| formula | symmetry | case | method | remark | result |
|---|---|---|---|---|---|
| α-quartz SiO2 | P3221 | N on O's site next to interstitial H, charge +1, C1 symmetry, local vibrational mode: the only one, mainly a stretch of N-H | r2SCAN meta-GGA | - | harmonic wavenumber 3329 cm-1; harmonic wavenumber (D in place of the defect's H) 2433 cm-1; harmonic wavenumber (¹⁵N in place of ¹⁴N at the defect's N) 3322 cm-1 |
| Si(001)-(2×1) surface terminated with hydrogen except at the reaction site | - | band of the twist of SiH2 bonded to Cl and Si (one mode per cell) at the reacting site after the step SiH2Cl2(g) → SiH2Cl* + Cl* (at the two atoms of one dimer (bare Si and bare Si)), 2.4 nm² cell | r2SCAN+rVV10 | the product may have lower forms | harmonic wavenumber 693 cm-1; harmonic wavenumber with D in place of H 499 cm-1 |